Calculated properties

When the monoclinic CoBa₂B₂O₆(100) surface in C2/m, #12 (t_film = 12.5 Å) is calculated with MACE-MPA-0 (machine-learned potential) (remark: not the ground state), the surface formation energy is 0.7 J/m². When the orthorhombic tellurium dioxide(100) surface in Ima2, #46 (t_film = 10.4 Å) is calculated with LAK (remark: doubtful: it includes the strain energy of another functional's geometry), the surface formation energy is 0.5 J/m². When the cubic MgS₂(110) surface in Pa3̄, #205 (t_film = 8.6 Å) is calculated with DFT (r2SCAN), the surface formation energy is 0.8 J/m². We ran PET-OMat-S (machine-learned potential) on the orthorhombic VTi₂Si₃(010) surface in Amm2, #38 (t_film = 7.5 Å) and found that its surface formation energy is 2.0 J/m². When the rhombohedral GaCuPdBa(112̄0) surface in R3m, #160 (t_film = 8.7 Å) is calculated with WC (remark: doubtful: it includes the strain energy of another functional's geometry), the surface formation energy is 0.9 J/m². We ran DFT (r2SCAN) on the rhombohedral ordered In₀.₆Ga₀.₄As₀.₈Sb₀.₂(112̄0) surface in R3m, #160 (t_film = 4.2 Å) and found that its surface formation energy is 0.4 J/m². We ran HSEsol on the tetragonal InAg₈(001) surface in I4/mmm, #139 (t_film = 6.2 Å) (remark: doubtful: it includes the strain energy of another functional's geometry) and found that its surface formation energy is 1.0 J/m². We ran MACE-MPA-0 (machine-learned potential) on the orthorhombic zinc diphosphide(100) surface in Pna2₁, #33 (t_film = 4.6 Å) and found that its surface formation energy is 0.6 J/m².